Simulation summary

| Formula | Symmetry | Case | Theory | Remark | Result |
|---|---|---|---|---|---|
| alpha-quartz SiO2 | P3221, No. 154 | Na_i, q = +1 | r2SCAN | such values missed their lab check | initial-state chemical shift of the O 1s binding energy with respect to the defect-free host, averaged over 2 atoms located 2.2 Å from the center of the defect 1.31 eV; initial-state chemical shift of the O 1s binding energy with respect to the defect-free host, averaged over 3 atoms located 2.4 Å from the center of the defect 1.28 eV; O 1s EB(defective) − EB(pristine) in the initial-state picture for an atom 2.5 Å from the defect centre 1.28 eV; initial-state chemical shift of the O 1s binding energy with respect to the defect-free host, averaged over 2 atoms located 3.5 Å from the center of the defect 0.80 eV; O 1s EB(defective) − EB(pristine) in the initial-state picture for an atom 3.6 Å from the defect centre 0.86 eV |
| gas-phase conversion of Zn(C2H5)2 to Zn(C2H5)(CH3O) via protonolysis by CH3OH with release of C2H6 | - | - | PW6B95-D3(BJ)//ωB97X-D3(BJ) | the same calculation in ωB97M-V missed its lab check on activation energies | Δ‡H at 298 K (singlet PES, referenced to separated reactants) 62.5 kJ/mol |
| wurtzite Al0.67Sc0.33N with La on 8.33% of the cation sites | - | (0001) film at -1% biaxial strain, one quasi-random Al28Sc16La4N48 cell, uniform polarization reversal through the layered hexagonal structure | LDA | not checked against measurements | switching barrier Eb 318.5 meV per formula unit; E_reversed − E_initial (dopants fixed in place) 12.6 meV per formula unit; Ps along c (ΔP/2) 109.9 μC/cm² |
| bare NiSi(010), in the setting Pnma, whose b is the shortest axis | - | surface Ni atom (bonded to 5 Si, and to C and Al of the adsorbate; 0.2 Å above the adsorbate-free surface's top heavy atom) beside intact adsorbed AlMe3, coverage 0.89 per nm² | RPBE ΔSCF on r²SCAN+rVV10 geometries | its lab check passed, but had no case like this; the thin slab distorts; the surface is metastable, as it has a lower form; at best metastable, as a reacted form is lower | Ni 2p3/2 BE shift from the substrate signal -0.71 eV |